Simulation summary

Q: What does DD-r²SCAN give for a Si–Ta defect pair (Si_Hf–Ta_Hf) in monoclinic HfO2 (in its lowest form at each charge) (remark: the supercell may bias an open shell's anisotropy; not checked against measurements)?
A: The lowest principal value of the elastic dipole (positive if it expands the crystal) (charge 0) is -8.8 eV, the middle principal value of the elastic dipole (positive if it expands the crystal) (charge 0) is -0.2 eV and the highest principal value of the elastic dipole (positive if it expands the crystal) (charge 0) is 1.8 eV.

Q: What does HSE06 give for a Zn–vacancy defect pair (Zn_Al–V_Al) in α-Al2O3 (R-3c) (in its lowest form at each charge) (remark: the pair may not be bound; the supercell may bias an open shell's anisotropy; not checked against measurements)?
A: The lowest principal value of the elastic dipole (positive if it expands the crystal) (charge -3, Fermi level at the valence band top) is 8.7 eV, the middle principal value of the elastic dipole (positive if it expands the crystal) (charge -3, Fermi level at the valence band top) is 24.5 eV and the highest principal value of the elastic dipole (positive if it expands the crystal) (charge -3, Fermi level at the valence band top) is 28.0 eV.

Q: What does r2SCAN give for a S–vacancy defect pair (S_C–V_Si) in 4H-CSi (P63mc) (in its lowest form at each charge) (remark: not checked against measurements)?
A: The lowest principal value of the elastic dipole (positive if it expands the crystal) (charge -1, Fermi level at the valence band top) is 6.5 eV, the middle principal value of the elastic dipole (positive if it expands the crystal) (charge -1, Fermi level at the valence band top) is 9.6 eV and the highest principal value of the elastic dipole (positive if it expands the crystal) (charge -1, Fermi level at the valence band top) is 17.8 eV.

Q: What does DD-r²SCAN give for a N–P defect pair (N_O–P_Si) in HfO4Si (I41/amd) (in its lowest form at each charge) (remark: not checked against measurements)?
A: The lowest principal value of the elastic dipole (positive if it expands the crystal) (charge -2, Fermi level at the valence band top) is 8.8 eV, the middle principal value of the elastic dipole (positive if it expands the crystal) (charge -2, Fermi level at the valence band top) is 9.6 eV and the highest principal value of the elastic dipole (positive if it expands the crystal) (charge -2, Fermi level at the valence band top) is 23.1 eV.

Q: What does HSE06 give for a N–S defect pair (N_O–S_O) in α-quartz O2Si (in its lowest form at each charge) (remark: the supercell may bias an open shell's anisotropy; not checked against measurements)?
A: The lowest principal value of the elastic dipole (positive if it expands the crystal) (charge 0) is 0.7 eV, the middle principal value of the elastic dipole (positive if it expands the crystal) (charge 0) is 3.0 eV and the highest principal value of the elastic dipole (positive if it expands the crystal) (charge 0) is 8.0 eV.

Q: What does r2SCAN give for a Mg–N defect pair (Mg_Al–N_O) in rhombohedral AlLaO3 (in its lowest form at each charge) (remark: rough, as the host's stress is far from linear; not checked against measurements)?
A: The lowest principal value of the elastic dipole (positive if it expands the crystal) (charge +4, Fermi level at the valence band top) is 12.3 eV, the middle principal value of the elastic dipole (positive if it expands the crystal) (charge +4, Fermi level at the valence band top) is 26.3 eV and the highest principal value of the elastic dipole (positive if it expands the crystal) (charge +4, Fermi level at the valence band top) is 39.4 eV.

Task: estimate the r2SCAN result for Au on Si's site next to interstitial vanadium (V, which isn't a vacancy) in diamond cubic Si (Fd-3m) (in its lowest form at each charge) (remark: the spin is unsure).
Answer: lowest principal value of the elastic dipole (positive if it expands the crystal) (charge 0) 4.4 eV, middle principal value of the elastic dipole (positive if it expands the crystal) (charge 0) 4.4 eV and highest principal value of the elastic dipole (positive if it expands the crystal) (charge 0) 7.1 eV

Task: estimate the r2SCAN result for Ti on Zr's site next to a vacancy of O in monoclinic ZrO2 (P21/c) (in its lowest form at each charge) (remark: the supercell may bias an open shell's anisotropy; not checked against measurements).
Answer: lowest principal value of the elastic dipole (positive if it expands the crystal) (charge +1, Fermi level at the valence band top) -10.9 eV, middle principal value of the elastic dipole (positive if it expands the crystal) (charge +1, Fermi level at the valence band top) -4.2 eV and highest principal value of the elastic dipole (positive if it expands the crystal) (charge +1, Fermi level at the valence band top) -3.0 eV